Calculated properties

| formula | space group | system | functional | result |
|---|---|---|---|---|
| CrS8Sb3 | R-3m | neutral Cr_{Sb}, supercell of 24 atoms | r2SCAN+rVV10 | electronic DOS in a window of about ±0.4 eV centered on the Fermi energy 0.236 states/eV per atom; degree of spin polarisation around EF -10.81 %; total spin magnetic moment of the cell 7.379 μ_B; largest atomic spin magnetic moment 2.970 μ_B |
| AsMo3P6SbW | Cm | - | DFT-r2SCAN | mean atomic volume 15.9 Å3/atom |
| alpha-FeSi2 | - | Ca_{Fe}, 1 in every 8 substituted | PBEsol+SOC | electronic DOS in a window of about ±0.4 eV centered on the Fermi energy 0.482 states/eV per atom; total spin magnetic moment of the cell 2.438 μ_B; largest atomic spin magnetic moment 0.591 μ_B; highest atom-resolved orbital moment mL in absolute value 0.011 μ_B |
| C | R-3m | P substituting for C (site 1 of 2), 1 in 64 | rMS-RPBEl | total spin magnetic moment of the cell 1 μ_B; largest atomic spin magnetic moment 0.077 μ_B |